DFT results

LuYTa2O8 (C2) / SevenNet-l3i5+D3(BJ) (machine-learned potential) / wavenumber of the lowest-lying optical phonon at the Brillouin zone centre (negative if imaginary) 101.6 cm-1
Ca2ScTaO6 (I4/m) / RPBE (remark: doubtful) / me* 0.91 m₀